{"compound": "Ta2Se", "space_group": "P4/nmm", "method": "PBE", "formation energy per atom [eV/atom]": -0.4}
{"compound": "Cd2ZnTe3", "space_group": "C2, monoclinic", "method": "LDA", "formation energy per atom [eV/atom]": -0.3}
{"compound": "Pt3PdSi2", "space_group": "C222", "method": "PBE", "formation energy per atom [eV/atom]": -0.7}
{"compound": "In2Bi", "space_group": "P-6m2, hexagonal", "method": "PBE", "formation energy per atom [eV/atom]": 0.0}
{"compound": "CuPt-ordered InGaSb2", "method": "PBE", "remark": "doubtful: it includes the strain energy of another functional's geometry", "formation energy per atom [eV/atom]": -0.1}
{"compound": "Hf2ZrTiO8", "space_group": "I-42m, tetragonal", "method": "PBE", "formation energy per atom [eV/atom]": -3.4}
{"compound": "Zn4Se3S", "space_group": "P-43m, cubic", "method": "PBE", "formation energy per atom [eV/atom]": -0.8}
{"compound": "BiSbTe3", "space_group": "R3m", "method": "optB86b-vdW", "remark": "doubtful: it includes the strain energy of another functional's geometry", "formation energy per atom [eV/atom]": -0.2}
{"compound": "K2BrI", "space_group": "P4/mmm", "method": "r²SCAN", "remark": "doubtful: it includes the strain energy of another functional's geometry", "formation energy per atom [eV/atom]": -1.9}
{"compound": "TaNbN2", "space_group": "Imm2", "method": "PBEsol", "formation energy per atom [eV/atom]": -1.4}
{"compound": "TiCd", "space_group": "P4/nmm, tetragonal", "method": "PET-OMat-S (machine-learned potential)", "formation energy per atom [eV/atom]": -0.1}
{"compound": "Ta3Cu", "space_group": "Pm-3m, cubic", "method": "PET-OMAD-S (machine-learned potential)", "formation energy per atom [eV/atom]": 0.1}
{"compound": "Li9Al4", "space_group": "P-1", "method": "PBE+D3(BJ)", "remark": "doubtful: it includes the strain energy of another functional's geometry", "formation energy per atom [eV/atom]": -0.2}
{"compound": "AlGa2PAs2", "space_group": "P1, triclinic", "method": "r²SCAN", "remark": "doubtful: it includes the strain energy of another functional's geometry", "formation energy per atom [eV/atom]": -0.5}
{"compound": "TiSnS4", "space_group": "P2/m", "system": "sheet, 1 layer", "method": "PBE+D3(BJ)", "formation energy per atom [eV/atom]": -0.8}
{"compound": "BiSbSeTe2", "space_group": "R3m", "system": "sheet, 1 layer", "method": "LDA", "remark": "doubtful: it includes the strain energy of another functional's geometry", "formation energy per atom [eV/atom]": -0.2}